First-principles data

Calculations on Be on Al's site next to a vacancy of N in wurtzite AlN in P63mc (charge -1, spin 1/2, about Cs symmetry, nucleus: N with 4 Al at 1.88 to 1.90 Å, 1.9 Å from the atom with the most spin) with r²SCAN on HSE06 geometries yield a quadrupole coupling eQVzz/h of ¹⁴N of 0.13 MHz and a net spin on the atom (in its Voronoi cell) of 0.036 electrons.
Calculations on osmium on the gallium site (Os_Ga) in CuAu-I ordered GaInAs2 (In and Ga in alternate (001) planes (the real alloy is mostly random), charge +1, atom: In with 4 As at 2.62 to 2.68 Å, 4.2 Å from the defect) with HSE06 ΔSCF on r²SCAN geometries (remark: such values missed their lab check, which had only other elements; one k-point can split like atoms by about 0.3 eV) yield a core-level In 3d binding-energy shift (relative to the perfect crystal) of 0.15 eV.
Calculations on aluminum on the zirconium site adjacent to nitrogen on the oxygen site (Al_Zr–N_O) in monoclinic zirconia in P21/c (charge -1, spin 1/2, on the O site with 3 Zr at a mean 2.09 Å, about C1 symmetry, nucleus: O with 3 Zr at 2.05 to 2.16 Å, 2.82 Å from the atom with the most spin) with PBEsol on HSE06 geometries (remark: this charge is never the stable one) yield an isotropic ¹⁷O hyperfine coupling a of -9.46 MHz, an axial ¹⁷O hyperfine coupling b (A∥ = a + 2b) of -6.49 MHz, a quadrupole coupling eQVzz/h of ¹⁷O of 0.62 MHz and a net spin on the atom (in its Voronoi cell) of 0.042 electrons.
With r2SCAN, we obtain for P-for-W substitution in amorphous Ta40W35Si25 (unweighted average over sites) (remark: a learned potential made the glass) a Bader charge of P of -1.25 e, a Bader volume of P of 16.9 Å³, a magnetic moment of P of 0 μB and a distance from P to its nearest atom of 2.44 Å.
With PBEsol ΔSCF on r²SCAN+rVV10 geometries, we obtain for a Si atom (in H8NSi3; bonded to 3 H and N; one of 2 alike) of reacted trisilylamine (split into FH8NSi3 (with F from the slab, with no bond to the surface) and H (on Si)) on silicon (100) surface in the 2×1 reconstruction with one fluorine atom bonded to each dimer atom (θ = 0.85 nm⁻²) (remark: not checked against measurements; other products may be lower) a core-level Si 2p3/2 binding-energy shift (relative to Si bonded to 3 H and N in gaseous SiH3(NSi2H6)) of -0.36 eV.
With harmonic transition-state theory on rev-vdW-DF2, we obtain for the reaction Cu(P(CH3)3)(Cp)* → Cu(P(CH3)3)* + (Cp)* on Al-terminated θ-CuAl2(001) precovered with 3.3 (Cp) per nm² (A = 1.83 nm²) (remark: this method missed its lab check on clean surfaces' barriers; the barrier may be far too high, as the path may not begin at the reactant's lowest pose; the surface itself rearranges; the layer rearranges into a higher form than its reference, and a lower one may exist; the search may have missed a lower arrangement of the layer; any barrier to entering the layer is left out; may be too fast, as any rise to the separated fragments isn't counted) a log10 of the reaction probability per collision from the gas (300 °C, if the layer doesn't block it) of -5.2.
With B2GP-PLYP-D3(BJ)//ωB97X-D3(BJ), we obtain for gaseous Cr(CO)4(N2) (name: tetracarbonyl(dinitrogen)chromium) (remark: not checked against measurements; spin-contaminated) an anion vertical detachment energy of 1.52 eV.
With r²SCAN+rVV10, we obtain for SiHCl3 on the bare GaAs(110) surface (not dissociated, surface concentration 0.74E14 cm-2) (remark: this method missed its lab check; at best metastable, as a reacted form is lower in r2SCAN+rVV10) an adsorption energy (negative if bound) of -0.49 eV.
With r2SCAN, we obtain for lanthanum on the tantalum site (La_Ta) in trigonal ditantalum nitride (Ta2N) in P-31m a Bader charge of La of 1.05 e, a magnetic moment of La of 0 μB, a relaxation volume of 12.3 Å³ and a shortest La-N distance of 2.33 Å.
With rev-vdW-DF2, we obtain for the SiH2I2* → SiH2I* + I* step on TaSi2(10-12) with Si termination and 6.5 I per nm² preadsorbed (A = 1.53 nm²) (remark: the barrier may be far too high, as the path may not begin at the reactant's lowest pose; the layer rearranges into a higher form than its reference, and a lower one may exist; the search may have missed a lower arrangement of the layer) a I-Si distance in the transition state (breaking bond) of 3.01 Å, a magnitude of the transition state's imaginary frequency (rigid slab) of 7 cm-1, a net Bader charge on the adsorbate in the transition state of -0.33 e and a zero-point correction to the forward barrier of -0.03 eV.
Calculations on one Nb atom on a substrate-free InSe single layer with an isolated Se vacancy in the uppermost Se plane (initial adsorption site, atom arriving from below) with r²SCAN+rVV10 (remark: this method missed its lab check) yield a height above the sheet's mid-plane of -4.03 Å.
With r2SCAN, we obtain for an O atom (bonded to 2 In and 2 Zn; 3.32 Å from the defect) at interstitial H (charge +1; as a hydroxyl; nearest metals Zn at 2.3 Å, Zn at 2.5 Å, In at 2.8 Å, In at 2.8 Å and In at 3.0 Å) in amorphous ternary oxide containing indium and zinc in a mole ratio of 1 to 3 (remark: such values missed their lab check; a learned potential made the glass; includes a lasting rearrangement of the glass) a quadrupole coupling C_Q of ¹⁷O of 1.58 MHz and a field-gradient asymmetry η of 0.11.